Within HSE06 on r2SCAN geometries, an In atom (neighbours O at 2.12, 2.15 and 2.17 Å; H at 1.78 Å; nearest metal Ga at 3.34 Å; 1.78 Å from the defect) at an O vacancy holding one H (charge 0; as H on metal; the missing O was bonded to 4 In; nearest metals In at 2.1 Å, In at 2.2 Å, In at 2.6 Å, In at 2.7 Å and Ga at 3.6 Å) in amorphous InGaZnO4 with a low mass density of 5.53 g cm⁻³ (remark: a learned potential made the glass; this form is never the stable one in HSE06) is found to have a s-orbital spin population in the atom's PAW sphere of 0.024 electrons, a l = 1 projected spin population in the atom's PAW augmentation sphere of 0.062 electrons and an atomic d spin population ρ_d within the PAW radius of 0.008 electrons.